Relaxed structures from a DFT study of an adatom of Cl on free-standing monolayer GaTe

They can include metastable forms and reference structures, such as a clean host or a free molecule. Learned potentials proposed many of the starting structures, and made any amorphous part.

A slab (ClGa72Te72, net moment 1 μB), relaxed in HSE06:
145
Lattice="24.5458 0 0 -12.2729 21.2573 0 0 0 21" pbc="T T F"
Te 8.182 2.365 6.637
Te 12.274 2.362 6.635
Te 16.365 2.365 6.637
Te 6.139 5.903 6.637
Te 10.229 5.905 6.634
Te 14.318 5.905 6.634
Te 18.408 5.903 6.637
Te -4.09 9.45 6.631
Te 0.001 9.446 6.636
Te 4.092 9.45 6.63
Te 8.183 9.448 6.635
Te 12.274 9.447 6.634
Te 16.364 9.448 6.635
Te -6.134 12.99 6.631
Te -2.045 12.991 6.637
Te 2.046 12.991 6.636
Te 6.135 12.99 6.631
Te 10.231 12.99 6.637
Te 14.316 12.99 6.637
Te -4.092 16.534 6.636
Te 0.001 16.534 6.637
Te 4.093 16.534 6.636
Te -2.043 20.075 6.631
Te 2.044 20.075 6.631
Te 0.001 2.38 6.677
Te 4.09 2.361 6.653
Te 20.457 2.361 6.653
Te -2.048 5.902 6.654
Te 2.05 5.902 6.654
Te -8.185 16.532 6.654
Te 8.187 16.532 6.654
Te 12.274 16.535 6.653
Te -10.211 20.068 6.677
Te -6.137 20.081 6.654
Te 6.138 20.081 6.654
Te 10.213 20.068 6.677
Ga 4.097 0.004 7.911
Ga 8.193 0.003 7.889
Ga 12.274 -0.001 7.885
Ga 16.354 0.003 7.889
Ga 20.45 0.003 7.911
Ga 2.052 3.546 7.911
Ga 6.14 3.545 7.895
Ga 10.229 3.545 7.887
Ga 14.318 3.545 7.887
Ga 18.407 3.545 7.895
Ga 22.495 3.546 7.911
Ga 0.001 7.089 7.896
Ga 4.1 7.093 7.889
Ga 8.185 7.086 7.887
Ga 12.274 7.086 7.887
Ga 16.362 7.086 7.887
Ga 20.448 7.093 7.889
Ga -6.135 10.629 7.885
Ga -2.045 10.628 7.888
Ga 2.047 10.628 7.888
Ga 6.137 10.629 7.885
Ga 10.229 10.627 7.887
Ga 14.318 10.627 7.887
Ga -4.091 14.171 7.888
Ga 0.001 14.172 7.888
Ga 4.093 14.171 7.888
Ga 8.18 14.161 7.889
Ga 12.274 14.168 7.895
Ga 16.367 14.161 7.889
Ga -6.133 17.713 7.897
Ga -2.045 17.715 7.888
Ga 2.047 17.715 7.888
Ga 6.134 17.713 7.896
Ga 10.228 17.708 7.911
Ga 14.319 17.708 7.911
Ga 0.001 0 7.963
Ga 8.198 0.002 10.339
Ga 12.274 -0.001 10.338
Ga 16.349 0.002 10.339
Ga 6.147 3.549 10.348
Ga 10.231 3.546 10.34
Ga 14.316 3.546 10.34
Ga 18.4 3.549 10.348
Ga -4.1 7.098 10.339
Ga 0.001 7.089 10.347
Ga 4.101 7.098 10.339
Ga 8.186 7.087 10.34
Ga 12.274 7.086 10.339
Ga 16.361 7.087 10.34
Ga -6.135 10.629 10.338
Ga -2.045 10.629 10.341
Ga 2.047 10.629 10.341
Ga 6.136 10.629 10.338
Ga 10.229 10.625 10.34
Ga 14.318 10.625 10.34
Ga -8.176 14.157 10.339
Ga -4.09 14.171 10.341
Ga 0.001 14.172 10.34
Ga 4.092 14.171 10.341
Ga 8.177 14.157 10.339
Ga 12.274 14.16 10.349
Ga -6.133 17.713 10.347
Ga -2.045 17.715 10.341
Ga 2.046 17.715 10.341
Ga 6.134 17.713 10.347
Ga 4.102 0.026 10.364
Ga 20.445 0.026 10.363
Ga 2.074 3.539 10.364
Ga 22.473 3.539 10.363
Ga 10.246 17.692 10.364
Ga 14.302 17.692 10.364
Te 4.11 2.372 11.628
Te 8.19 2.363 11.596
Te 12.274 2.361 11.59
Te 16.357 2.363 11.596
Te 20.438 2.372 11.627
Te -2.059 5.921 11.59
Te 2.061 5.921 11.59
Te 6.142 5.911 11.596
Te 10.23 5.906 11.593
Te 14.317 5.906 11.593
Te 18.405 5.911 11.596
Te 8.182 9.448 11.59
Te 12.274 9.446 11.593
Te 16.365 9.448 11.59
Te -4.093 9.454 11.595
Te 0.001 9.452 11.596
Te 4.094 9.454 11.595
Te -6.132 12.985 11.595
Te -2.044 12.991 11.592
Te 2.046 12.991 11.592
Te 6.133 12.985 11.595
Te 10.225 12.983 11.596
Te 14.322 12.983 11.596
Te -8.174 16.512 11.591
Te -4.087 16.532 11.596
Te 0.001 16.533 11.592
Te 4.088 16.532 11.596
Te 8.176 16.512 11.591
Te 12.274 16.513 11.628
Te -6.114 20.081 11.591
Te -2.038 20.076 11.595
Te 2.039 20.076 11.595
Te 6.115 20.081 11.591
Te 0.001 2.606 11.773
Te -10.015 19.954 11.773
Te 10.017 19.954 11.773
Ga 0.001 0 12.169
Cl 0.001 0 14.37

A slab (ClGa72Te72, charge -1), relaxed in HSE06:
145
Lattice="24.5458 0 0 -12.2729 21.2573 0 0 0 21" pbc="T T F"
Te -0.001 2.3 6.638
Te 8.176 2.364 6.624
Te 12.275 2.362 6.626
Te 16.374 2.363 6.631
Te -2.048 5.891 6.65
Te 2.047 5.893 6.646
Te 6.134 5.899 6.625
Te 10.228 5.905 6.623
Te 14.321 5.904 6.626
Te 18.414 5.897 6.632
Te -4.09 9.446 6.622
Te 0 9.445 6.624
Te 4.091 9.448 6.619
Te 8.182 9.449 6.625
Te 12.274 9.449 6.624
Te 16.365 9.447 6.628
Te -6.135 12.989 6.619
Te -2.045 12.989 6.624
Te 2.047 12.99 6.625
Te 6.136 12.991 6.619
Te 10.232 12.997 6.627
Te 14.314 12.997 6.627
Te -8.194 16.537 6.643
Te -4.092 16.534 6.62
Te 0.002 16.533 6.623
Te 4.093 16.534 6.623
Te 8.193 16.538 6.647
Te -10.285 20.109 6.637
Te -6.145 20.085 6.641
Te -2.043 20.076 6.617
Te 2.047 20.076 6.62
Te 6.146 20.085 6.649
Te 10.28 20.108 6.639
Te 4.073 2.354 6.653
Te 20.473 2.352 6.662
Te 12.271 16.554 6.656
Ga -1.974 3.499 7.872
Ga 1.975 3.5 7.866
Ga 6.117 3.532 7.878
Ga 10.222 3.54 7.871
Ga 14.326 3.539 7.875
Ga 18.43 3.531 7.887
Ga -4.085 7.083 7.878
Ga 0 7.078 7.877
Ga 4.086 7.084 7.872
Ga 8.176 7.082 7.871
Ga 12.274 7.086 7.872
Ga 16.372 7.081 7.876
Ga -6.131 10.631 7.872
Ga -2.044 10.624 7.874
Ga 2.045 10.625 7.873
Ga 6.132 10.632 7.87
Ga 10.228 10.637 7.873
Ga 14.319 10.636 7.873
Ga -8.18 14.177 7.872
Ga -4.093 14.174 7.871
Ga 0.001 14.171 7.872
Ga 4.094 14.174 7.873
Ga 8.181 14.177 7.873
Ga 12.273 14.195 7.882
Ga -6.143 17.719 7.87
Ga -2.048 17.715 7.869
Ga 2.05 17.715 7.872
Ga 6.143 17.718 7.877
Ga -10.229 17.798 7.864
Ga 10.228 17.799 7.869
Ga -8.254 21.218 7.861
Ga 8.255 21.216 7.872
Ga -4.094 21.253 7.869
Ga 0.001 21.252 7.87
Ga 4.096 21.253 7.876
Ga -0.003 0.001 8.514
Ga 4.074 0.014 10.32
Ga 8.19 0 10.318
Ga 16.356 0 10.325
Ga 20.476 0.011 10.33
Ga 2.047 3.517 10.325
Ga 6.133 3.541 10.329
Ga 10.225 3.541 10.323
Ga 14.322 3.541 10.327
Ga 18.414 3.54 10.339
Ga 22.502 3.517 10.331
Ga -4.093 7.091 10.327
Ga 0.001 7.082 10.329
Ga 4.095 7.092 10.321
Ga 8.179 7.084 10.324
Ga 12.273 7.086 10.324
Ga 16.368 7.084 10.329
Ga -6.132 10.632 10.325
Ga -2.044 10.626 10.327
Ga 2.045 10.626 10.326
Ga 6.133 10.631 10.323
Ga 10.228 10.633 10.325
Ga 14.319 10.633 10.326
Ga -8.178 14.167 10.321
Ga -4.092 14.174 10.324
Ga 0 14.171 10.324
Ga 4.093 14.173 10.326
Ga 8.179 14.165 10.322
Ga 12.273 14.177 10.333
Ga -6.14 17.717 10.321
Ga -2.048 17.715 10.323
Ga 2.048 17.714 10.326
Ga 6.139 17.715 10.328
Ga 10.248 17.728 10.328
Ga 14.298 17.727 10.323
Ga 0 21.252 10.322
Te 4.098 2.364 11.595
Te 8.186 2.361 11.577
Te 12.272 2.36 11.572
Te 16.36 2.361 11.585
Te 20.452 2.363 11.602
Te -2.056 5.91 11.57
Te 2.059 5.91 11.566
Te 6.139 5.907 11.579
Te 10.228 5.905 11.574
Te 14.317 5.906 11.576
Te 18.408 5.908 11.586
Te 0.001 9.449 11.58
Te 8.181 9.448 11.571
Te 12.273 9.447 11.575
Te 16.365 9.449 11.574
Te -4.092 9.453 11.581
Te 4.093 9.452 11.579
Te -6.133 12.989 11.578
Te -2.045 12.992 11.573
Te 2.045 12.991 11.573
Te 6.133 12.986 11.579
Te 10.226 12.988 11.581
Te 14.321 12.989 11.58
Te -8.182 16.522 11.564
Te -4.09 16.534 11.575
Te -0.001 16.533 11.572
Te 4.088 16.532 11.58
Te 8.182 16.519 11.567
Te 12.274 16.53 11.597
Te -6.124 20.084 11.562
Te -2.042 20.075 11.577
Te 2.039 20.074 11.58
Te 6.123 20.083 11.569
Te 0.003 2.614 11.814
Te 10.003 19.947 11.819
Te -10.009 19.955 11.801
Ga 24.541 -0.002 12.158
Cl 12.271 21.254 14.383

A slab (ClGa72Te72, charge -1), relaxed in HSE06:
145
Lattice="24.5458 0 0 -12.2729 21.2573 0 0 0 21" pbc="T T F"
Te 4.077 2.356 6.918
Te 8.172 2.357 6.903
Te 12.273 2.359 6.894
Te 16.373 2.357 6.905
Te 20.468 2.356 6.92
Te -2.04 5.889 6.926
Te 2.039 5.889 6.926
Te 6.131 5.902 6.908
Te 10.224 5.907 6.895
Te 14.321 5.907 6.896
Te 18.415 5.902 6.908
Te -4.091 9.447 6.913
Te 0 9.442 6.916
Te 4.091 9.447 6.913
Te 8.182 9.455 6.908
Te 12.273 9.459 6.906
Te 16.363 9.455 6.908
Te -6.147 13.002 6.925
Te -2.049 12.991 6.915
Te 2.049 12.991 6.915
Te 6.147 13.002 6.925
Te 10.228 13.006 6.927
Te 14.317 13.006 6.926
Te -4.106 16.535 6.922
Te 0 16.532 6.91
Te 4.106 16.535 6.924
Te -6.149 20.067 6.92
Te -2.051 20.072 6.904
Te 2.051 20.073 6.906
Te 6.148 20.068 6.919
Te -0.001 2.317 6.992
Te -8.222 16.556 6.988
Te 8.219 16.556 6.989
Te 12.273 16.559 7.008
Te -10.249 20.065 7.002
Te 10.248 20.066 7.003
Ga 10.223 3.54 8.144
Ga 14.321 3.541 8.145
Ga 12.273 7.091 8.145
Ga -0.001 21.253 8.149
Ga 4.095 0.003 8.204
Ga 20.45 0.003 8.205
Ga 2.046 3.53 8.2
Ga 6.124 3.536 8.16
Ga 18.421 3.536 8.162
Ga 22.5 3.531 8.201
Ga -4.086 7.081 8.164
Ga 0 7.079 8.174
Ga 4.086 7.081 8.163
Ga 8.178 7.088 8.151
Ga 16.367 7.088 8.152
Ga -6.138 10.634 8.164
Ga -2.046 10.628 8.164
Ga 2.045 10.628 8.164
Ga 6.138 10.634 8.164
Ga 10.228 10.641 8.165
Ga 14.318 10.641 8.164
Ga -4.096 14.174 8.172
Ga 0 14.171 8.162
Ga 4.096 14.173 8.173
Ga 8.19 14.179 8.199
Ga 12.273 14.171 8.212
Ga 16.355 14.18 8.199
Ga -6.147 17.718 8.196
Ga -2.051 17.712 8.16
Ga 2.051 17.712 8.161
Ga 6.146 17.72 8.197
Ga -4.101 21.251 8.159
Ga 4.102 21.25 8.16
Ga 10.248 17.729 8.309
Ga 14.297 17.73 8.31
Ga 12.273 21.231 8.311
Ga 6.121 3.531 10.613
Ga 10.222 3.54 10.596
Ga 14.323 3.539 10.597
Ga 18.424 3.531 10.615
Ga -4.089 7.082 10.616
Ga 0 7.08 10.627
Ga 4.088 7.082 10.616
Ga 8.178 7.087 10.604
Ga 12.273 7.09 10.597
Ga 16.367 7.087 10.604
Ga -6.137 10.632 10.617
Ga -2.046 10.628 10.616
Ga 2.045 10.628 10.617
Ga 6.137 10.632 10.617
Ga 10.229 10.648 10.617
Ga 14.316 10.648 10.617
Ga -4.095 14.173 10.625
Ga 0 14.171 10.615
Ga 4.094 14.173 10.626
Ga -6.145 17.723 10.649
Ga -2.049 17.713 10.613
Ga 2.048 17.713 10.614
Ga 6.143 17.721 10.65
Ga -8.259 21.211 10.65
Ga -4.109 21.249 10.611
Ga 4.108 21.25 10.613
Ga 0 21.253 10.601
Ga 2.046 3.53 10.653
Ga 22.5 3.53 10.654
Ga 8.192 14.177 10.652
Ga 16.354 14.177 10.652
Ga 12.273 14.256 10.659
Ga 8.26 21.212 10.651
Ga 10.26 17.738 10.774
Ga 14.284 17.738 10.776
Ga 12.273 21.213 10.778
Te 12.272 2.363 11.844
Te 10.229 5.903 11.845
Te 14.316 5.903 11.845
Te 0.001 2.382 11.925
Te 4.101 2.354 11.879
Te 8.184 2.362 11.851
Te 16.361 2.363 11.853
Te 20.445 2.354 11.881
Te -2.049 5.912 11.879
Te 2.049 5.912 11.879
Te 6.14 5.902 11.856
Te 18.406 5.903 11.857
Te -4.092 9.447 11.863
Te 0 9.45 11.868
Te 4.092 9.446 11.863
Te 8.184 9.445 11.857
Te 12.273 9.444 11.855
Te 16.361 9.445 11.857
Te -6.131 12.984 11.878
Te -2.043 12.989 11.866
Te 2.043 12.989 11.866
Te 6.13 12.983 11.879
Te 10.235 12.986 11.885
Te 14.31 12.986 11.884
Te -8.16 16.523 11.921
Te -4.082 16.532 11.876
Te -0.001 16.534 11.861
Te 4.081 16.532 11.877
Te 8.16 16.523 11.922
Te -6.137 20.088 11.878
Te -2.045 20.08 11.853
Te 2.044 20.079 11.855
Te 6.137 20.087 11.879
Te 12.273 16.519 12.048
Te -10.211 20.085 12.052
Te 10.211 20.084 12.052
Cl 12.275 18.913 14.106

A slab (ClGa72Te72, charge +1), relaxed in rev-vdW-DF2:
145
Lattice="24.6431 0 0 -12.3216 21.3416 0 0 0 21" pbc="T T F"
Te 0.008 2.405 7.067
Te 4.113 2.374 7.105
Te 8.217 2.373 7.101
Te 12.318 2.373 7.1
Te 16.422 2.374 7.104
Te 20.527 2.405 7.068
Te -2.054 5.937 7.099
Te 2.059 5.935 7.1
Te 6.163 5.93 7.101
Te 10.268 5.928 7.101
Te 14.372 5.93 7.1
Te 18.477 5.935 7.099
Te -4.108 9.487 7.101
Te 0 9.487 7.101
Te 4.107 9.485 7.101
Te 8.214 9.482 7.101
Te 12.321 9.482 7.101
Te 16.429 9.485 7.101
Te -6.159 13.041 7.101
Te -2.054 13.041 7.101
Te 2.051 13.041 7.101
Te 6.156 13.033 7.1
Te 10.267 13.034 7.105
Te 14.379 13.033 7.099
Te -8.207 16.595 7.1
Te -4.105 16.597 7.101
Te -0.003 16.597 7.101
Te 4.099 16.594 7.1
Te 8.189 16.574 7.067
Te 12.346 16.574 7.068
Te -10.235 20.147 7.067
Te 6.127 20.147 7.069
Te -6.151 20.156 7.099
Te -2.054 20.155 7.101
Te 2.044 20.156 7.098
Te 10.268 20.155 7.13
Ga 0.051 0.029 8.286
Ga 20.486 0.029 8.287
Ga 10.268 17.725 8.286
Ga 4.129 0.004 8.377
Ga 8.222 0.005 8.382
Ga 12.314 0.005 8.382
Ga 16.405 0.005 8.377
Ga -2.054 3.567 8.359
Ga 2.068 3.572 8.378
Ga 6.172 3.563 8.383
Ga 10.267 3.56 8.383
Ga 14.363 3.564 8.383
Ga 18.466 3.573 8.377
Ga -4.114 7.121 8.379
Ga 0.006 7.121 8.38
Ga 4.115 7.118 8.383
Ga 8.217 7.112 8.383
Ga 12.318 7.112 8.383
Ga 16.42 7.118 8.382
Ga -6.162 10.67 8.383
Ga -2.054 10.672 8.382
Ga 2.054 10.67 8.383
Ga 6.161 10.661 8.383
Ga 10.268 10.657 8.383
Ga 14.374 10.661 8.383
Ga -8.211 14.219 8.38
Ga -4.106 14.226 8.382
Ga -0.002 14.226 8.382
Ga 4.103 14.219 8.38
Ga 8.208 14.206 8.377
Ga 12.328 14.205 8.378
Ga -10.26 17.78 8.359
Ga -6.151 17.786 8.38
Ga -2.054 17.785 8.383
Ga 2.044 17.786 8.379
Ga 6.152 17.779 8.36
Ga 0.241 0.14 10.744
Ga 20.295 0.139 10.745
Ga 10.267 17.505 10.745
Ga 4.142 0.006 10.837
Ga 8.224 0.006 10.84
Ga 12.312 0.006 10.84
Ga 16.393 0.007 10.837
Ga -2.054 3.566 10.817
Ga 2.077 3.582 10.838
Ga 6.173 3.564 10.84
Ga 10.267 3.56 10.841
Ga 14.362 3.564 10.84
Ga 18.458 3.583 10.837
Ga -4.113 7.121 10.836
Ga 0.005 7.12 10.836
Ga 4.117 7.119 10.84
Ga 8.217 7.112 10.841
Ga 12.318 7.112 10.841
Ga 16.419 7.119 10.84
Ga -6.162 10.67 10.84
Ga -2.054 10.672 10.839
Ga 2.054 10.67 10.841
Ga 6.161 10.659 10.84
Ga 10.268 10.655 10.84
Ga 14.375 10.659 10.84
Ga -8.211 14.219 10.836
Ga -4.106 14.226 10.839
Ga -0.002 14.226 10.839
Ga 4.104 14.219 10.837
Ga 8.203 14.194 10.838
Ga 12.332 14.193 10.838
Ga -10.261 17.779 10.818
Ga -6.152 17.785 10.836
Ga -2.054 17.785 10.84
Ga 2.044 17.785 10.836
Ga 6.153 17.779 10.818
Te 10.267 20.155 11.536
Te 0.003 2.394 12.127
Te 4.112 2.373 12.116
Te 8.216 2.372 12.123
Te 12.319 2.372 12.123
Te 16.423 2.374 12.117
Te 20.532 2.394 12.127
Te -2.054 5.922 12.108
Te 2.058 5.937 12.122
Te 6.163 5.929 12.124
Te 10.268 5.928 12.123
Te 14.373 5.93 12.123
Te 18.478 5.937 12.122
Te -4.106 9.485 12.12
Te -0.002 9.485 12.121
Te 4.106 9.485 12.123
Te 8.214 9.482 12.124
Te 12.322 9.482 12.124
Te 16.429 9.485 12.123
Te -6.16 13.043 12.121
Te -2.054 13.041 12.121
Te 2.052 13.043 12.121
Te 6.154 13.033 12.123
Te 10.267 13.036 12.117
Te 14.382 13.033 12.123
Te -8.22 16.602 12.108
Te -4.108 16.597 12.121
Te 0 16.597 12.121
Te 4.112 16.602 12.108
Te 8.197 16.584 12.128
Te 12.339 16.584 12.127
Te -10.247 20.148 12.126
Te 6.139 20.148 12.126
Te -6.15 20.154 12.122
Te -2.054 20.155 12.122
Te 2.042 20.154 12.123
Cl 10.266 20.154 13.933

A slab (ClGa72Te72, net moment 1 μB), relaxed in rev-vdW-DF2:
145
Lattice="24.6431 0 0 -12.3216 21.3416 0 0 0 21" pbc="T T F"
Te -0.003 2.371 6.901
Te 4.104 2.389 6.898
Te 8.216 2.372 6.888
Te 12.323 2.371 6.885
Te 16.43 2.371 6.884
Te 20.537 2.373 6.889
Te -2.053 5.927 6.894
Te 2.051 5.928 6.896
Te 6.161 5.931 6.888
Te 10.269 5.93 6.885
Te 14.377 5.929 6.884
Te 18.484 5.929 6.887
Te -4.106 9.486 6.892
Te -0.001 9.485 6.894
Te 4.106 9.485 6.892
Te 8.213 9.486 6.887
Te 12.322 9.486 6.884
Te 16.43 9.486 6.887
Te -6.161 13.043 6.894
Te -2.054 13.042 6.894
Te 2.053 13.042 6.892
Te 6.161 13.044 6.892
Te 10.264 13.042 6.884
Te 14.377 13.042 6.889
Te -8.216 16.597 6.901
Te -4.109 16.597 6.896
Te -0.001 16.598 6.892
Te 4.109 16.598 6.892
Te 8.221 16.603 6.906
Te 12.313 16.596 6.899
Te -10.283 20.147 6.919
Te -6.147 20.145 6.898
Te -2.051 20.154 6.888
Te 2.054 20.155 6.887
Te 6.158 20.153 6.884
Te 10.261 20.15 6.899
Ga 4.108 0 8.133
Ga 8.227 0.005 8.17
Ga 12.325 0.001 8.165
Ga 16.43 0 8.163
Ga 20.524 0.003 8.17
Ga 24.623 0.003 8.18
Ga 2.044 3.562 8.181
Ga 6.171 3.565 8.17
Ga 10.273 3.56 8.163
Ga 14.378 3.558 8.162
Ga 18.482 3.558 8.164
Ga 22.583 3.559 8.178
Ga -4.109 7.114 8.169
Ga -0.003 7.116 8.174
Ga 4.108 7.114 8.171
Ga 8.217 7.117 8.165
Ga 12.324 7.116 8.162
Ga 16.43 7.114 8.164
Ga -6.161 10.67 8.169
Ga -2.054 10.671 8.171
Ga 2.053 10.671 8.171
Ga 6.161 10.672 8.168
Ga 10.269 10.672 8.163
Ga 14.376 10.67 8.165
Ga -4.107 14.225 8.174
Ga 0 14.227 8.171
Ga 4.107 14.228 8.17
Ga 8.216 14.226 8.173
Ga 12.318 14.217 8.17
Ga 16.427 14.221 8.178
Ga -6.161 17.774 8.181
Ga -2.053 17.785 8.171
Ga 2.055 17.785 8.168
Ga 6.16 17.787 8.173
Ga 10.27 17.786 8.196
Ga 14.368 17.766 8.179
Ga 4.164 0.033 10.611
Ga 8.232 0.006 10.626
Ga 12.327 0.001 10.622
Ga 16.432 0 10.62
Ga 24.573 0.019 10.642
Ga 2.049 3.555 10.637
Ga 6.174 3.569 10.626
Ga 10.275 3.561 10.62
Ga 14.379 3.558 10.619
Ga 18.484 3.556 10.621
Ga 22.586 3.558 10.635
Ga -4.109 7.114 10.626
Ga -0.002 7.114 10.631
Ga 4.108 7.115 10.628
Ga 8.218 7.119 10.622
Ga 12.325 7.116 10.619
Ga 16.43 7.115 10.621
Ga -6.161 10.67 10.626
Ga -2.054 10.671 10.628
Ga 2.053 10.672 10.628
Ga 6.162 10.672 10.625
Ga 10.27 10.673 10.62
Ga 14.375 10.673 10.621
Ga -4.108 14.226 10.631
Ga 0 14.227 10.628
Ga 4.108 14.228 10.627
Ga 8.217 14.227 10.629
Ga 12.316 14.239 10.624
Ga 16.428 14.224 10.635
Ga 14.357 17.715 10.641
Ga -6.164 17.781 10.637
Ga -2.053 17.785 10.628
Ga 2.055 17.785 10.625
Ga 6.161 17.787 10.629
Ga 8.222 21.331 10.624
Ga 10.277 17.791 10.657
Te -10.29 20.143 11.828
Te -0.004 2.377 11.926
Te 4.12 2.384 11.904
Te 8.222 2.376 11.902
Te 12.326 2.373 11.897
Te 16.429 2.372 11.897
Te 20.532 2.367 11.901
Te -2.056 5.931 11.907
Te 2.055 5.929 11.908
Te 6.167 5.936 11.905
Te 10.271 5.931 11.897
Te 14.376 5.929 11.897
Te 18.481 5.927 11.9
Te -4.108 9.485 11.904
Te 0 9.486 11.906
Te 4.108 9.486 11.903
Te 8.217 9.488 11.899
Te 12.322 9.486 11.897
Te 16.427 9.485 11.9
Te -6.16 13.039 11.908
Te -2.053 13.042 11.906
Te 2.054 13.042 11.905
Te 6.16 13.042 11.904
Te 10.269 13.039 11.902
Te 14.369 13.041 11.901
Te -8.211 16.593 11.925
Te -4.106 16.599 11.908
Te 0.001 16.6 11.903
Te 4.107 16.599 11.904
Te 8.212 16.598 11.909
Te 12.312 16.577 11.944
Te -6.144 20.161 11.904
Te -2.044 20.157 11.905
Te 2.057 20.158 11.899
Te 6.158 20.159 11.902
Te 10.244 20.159 11.945
Cl 13.125 19.436 14.116

A slab (ClGa72Te72, charge -1), relaxed in rev-vdW-DF2:
145
Lattice="24.6431 0 0 -12.3216 21.3416 0 0 0 21" pbc="T T F"
Te 4.097 2.373 6.893
Te 8.209 2.368 6.89
Te 12.322 2.369 6.887
Te 16.435 2.368 6.89
Te 20.547 2.372 6.894
Te -2.047 5.917 6.912
Te 2.048 5.917 6.912
Te 6.157 5.928 6.894
Te 10.266 5.93 6.887
Te 14.378 5.93 6.887
Te 18.487 5.928 6.895
Te -4.106 9.486 6.903
Te 0 9.482 6.908
Te 4.106 9.486 6.903
Te 8.213 9.489 6.894
Te 12.322 9.492 6.89
Te 16.431 9.489 6.895
Te -2.056 13.044 6.907
Te 2.056 13.044 6.907
Te -6.167 13.053 6.912
Te 6.168 13.053 6.911
Te 10.263 13.052 6.893
Te 14.381 13.052 6.894
Te -4.12 16.6 6.911
Te 0 16.598 6.903
Te 4.12 16.6 6.911
Te -6.165 20.147 6.892
Te 6.166 20.147 6.893
Te -2.056 20.153 6.894
Te 2.057 20.153 6.894
Te 0 2.329 6.973
Te -8.251 16.621 6.972
Te 8.251 16.62 6.971
Te 12.322 16.62 6.975
Te -10.285 20.146 6.974
Te 10.287 20.146 6.975
Ga 4.119 0.007 8.204
Ga 20.526 0.006 8.204
Ga 2.057 3.546 8.205
Ga 22.587 3.546 8.205
Ga 6.15 3.551 8.168
Ga 10.264 3.555 8.161
Ga 14.379 3.555 8.161
Ga 18.494 3.551 8.169
Ga -4.103 7.11 8.177
Ga 0 7.109 8.188
Ga 4.104 7.11 8.176
Ga 8.211 7.116 8.166
Ga 12.322 7.118 8.161
Ga 16.432 7.116 8.167
Ga -6.162 10.677 8.177
Ga -2.053 10.671 8.181
Ga 2.054 10.671 8.181
Ga 6.163 10.676 8.176
Ga 10.268 10.684 8.168
Ga 14.376 10.684 8.169
Ga -4.111 14.231 8.188
Ga 0 14.228 8.181
Ga 4.111 14.23 8.187
Ga 8.225 14.231 8.204
Ga 12.322 14.216 8.204
Ga 16.418 14.231 8.205
Ga -6.169 17.793 8.205
Ga -2.059 17.784 8.176
Ga 2.059 17.784 8.176
Ga 6.169 17.793 8.204
Ga -4.118 21.335 8.168
Ga 0 21.338 8.166
Ga 4.119 21.335 8.168
Ga 10.292 17.799 8.305
Ga 14.351 17.801 8.307
Ga 12.323 21.313 8.307
Ga 6.145 3.545 10.625
Ga 18.498 3.545 10.626
Ga 10.264 3.555 10.617
Ga 14.379 3.555 10.618
Ga -4.104 7.11 10.634
Ga 0 7.108 10.645
Ga 4.105 7.11 10.633
Ga 8.211 7.116 10.622
Ga 12.322 7.118 10.618
Ga 16.432 7.116 10.623
Ga -6.162 10.675 10.634
Ga -2.054 10.671 10.638
Ga 2.054 10.671 10.638
Ga 6.163 10.675 10.633
Ga 10.27 10.69 10.625
Ga 14.373 10.69 10.626
Ga -4.112 14.231 10.645
Ga 0 14.229 10.638
Ga 4.112 14.231 10.644
Ga -2.058 17.785 10.633
Ga 2.058 17.785 10.633
Ga -4.126 21.334 10.625
Ga 0 21.338 10.622
Ga 4.125 21.334 10.625
Ga 2.058 3.543 10.662
Ga 22.586 3.543 10.662
Ga 8.228 14.231 10.661
Ga 16.416 14.232 10.662
Ga 12.322 14.319 10.655
Ga -6.17 17.796 10.662
Ga 6.17 17.795 10.661
Ga -8.297 21.294 10.655
Ga 8.294 21.296 10.655
Ga 10.306 17.807 10.775
Ga 14.337 17.808 10.777
Ga 12.322 21.296 10.777
Te 4.117 2.36 11.915
Te 8.214 2.371 11.892
Te 12.322 2.373 11.892
Te 16.429 2.371 11.893
Te 20.527 2.36 11.915
Te -2.057 5.932 11.919
Te 2.058 5.931 11.919
Te 6.164 5.924 11.898
Te 10.269 5.928 11.892
Te 14.374 5.928 11.892
Te 18.48 5.924 11.899
Te -4.11 9.484 11.908
Te 0 9.486 11.913
Te 4.11 9.484 11.907
Te 8.22 9.485 11.898
Te 12.322 9.486 11.893
Te 16.424 9.485 11.899
Te -6.16 13.038 11.919
Te -2.053 13.042 11.913
Te 2.053 13.042 11.913
Te 6.16 13.037 11.918
Te 10.282 13.039 11.914
Te 14.361 13.04 11.915
Te -4.102 16.601 11.919
Te 0 16.603 11.907
Te 4.103 16.601 11.918
Te -6.166 20.171 11.914
Te -2.056 20.161 11.897
Te 2.056 20.161 11.898
Te 6.166 20.17 11.914
Te 0.001 2.386 11.952
Te -8.201 16.592 11.952
Te 8.201 16.592 11.951
Te 12.321 16.582 12.079
Te -10.255 20.163 12.084
Te 10.253 20.164 12.08
Cl 12.329 18.976 14.113
